Ga4Al4N5As3 (Cm) was studied in WC, where its density of states within about 0.4 eV of the Fermi level equals 0.081 states/eV per atom.